DFT results

| compound | space group | case | method | remark | result |
|---|---|---|---|---|---|
| w-Al$_{0.67}$Sc$_{0.33}$N with 6.25% Ge and 2.08% compensating vacancies on the cation sublattice | - | fully relaxed, single Al$_{28}$Sc$_{16}$Ge$_3$N$_{48}$ SQS, single domain | LDA | not checked against measurements | piezoelectric constant e33 2.81 C/m²; piezoelectric constant e31 -0.63 C/m²; piezoelectric constant e15 -0.27 C/m²; piezoelectric constant e31,f of a clamped film -2.58 C/m² |
| reaction Ni(acac)* + H* → Ni* + Hacac* on Ni/Si-terminated NiSi(111) | - | Hacac: acetylacetone (enol), acac: acetylacetonate | harmonic transition-state theory on optB88-vdW//rev-vdW-DF2 | the same calculation in rev-vdW-DF2 missed its lab check on barriers; the barrier may be far too high, as the path may not begin at the reactant's lowest pose | log10 of the forward rate constant in s⁻¹ (200 °C, per site at unit coverages) -1.9; log10 of the forward rate constant in s⁻¹ (300 °C, per site at unit coverages) 1.0; log10 of the forward rate constant in s⁻¹ (400 °C, per site at unit coverages) 3.0; log10 of the backward rate constant in s⁻¹ (300 °C, per site at unit coverages) 9.9 |
| β-Si3N4 | P63/m | Ge on Si's site next to P on Si's site, charge -1, atom: N with 1 Si at 1.73 Å, 1 P at 1.74 Å and 1 Ge at 1.83 Å, 1.7 Å from the defect | PBEsol ΔSCF on r²SCAN geometries | such values missed their lab check | core-level N 1s binding-energy shift (relative to the same site in the perfect crystal) -0.45 eV; core-level N 1s binding-energy shift (relative to the mean over N's sites in the perfect crystal) -0.36 eV |
| a-InGaZnO (In:Ga:Zn = 2:3:1) | - | O atom (bonded to 2 Ga and 1 Zn at 1.83 to 2.24 Å), pristine, quenched model 2 | r²SCAN with semicore states | such values missed their lab check; a learned potential made the glass | quadrupole coupling C_Q of ¹⁷O 4.98 MHz |